DFT results

compound  space group  case  method  remark  result
cubic ruthenium monosilicide  Pm-3m  relaxed (110)[001] shear, constant hydrostatic P = 4 GPa, stress and strain measured from the pressurized state  r2SCAN  past the first instability in r2SCAN  minimum phonon frequency over q-points commensurate with a small supercell at a shear strain of 14% (excluding acoustic modes at Γ, imaginary given as negative) -2.08 THz; minimum phonon frequency over q-points commensurate with a small supercell at a shear strain of 24.5% (excluding acoustic modes at Γ, imaginary given as negative) -4.61 THz
tetragonal zirconium trialuminide  I4/mmm  D0₂₃, shear on the (001) plane in the [110] direction, remaining stress components relaxed to zero  r2SCAN  -  minimum phonon frequency over q-points commensurate with a small supercell at a shear strain of 17.5% (excluding acoustic modes at Γ, imaginary given as negative) 2.33 THz
cubic cadmium telluride  F-43m  strained along the (111) plane normal, no lateral cell relaxation  r2SCAN  -  lowest phonon frequency at 12% tensile strain (small-supercell wavevectors, translational modes excluded, negative if imaginary) 0.98 THz
cubic barium fluoride  Fm-3m  fluorite, sheared on the (001) plane in the [100] direction, all other stresses relaxed to zero  r2SCAN  -  minimum phonon frequency over q-points commensurate with a small supercell at a shear strain of 21% (excluding acoustic modes at Γ, imaginary given as negative) 1.46 THz; minimum phonon frequency over q-points commensurate with a small supercell at a shear strain of 28% (excluding acoustic modes at Γ, imaginary given as negative) 0.72 THz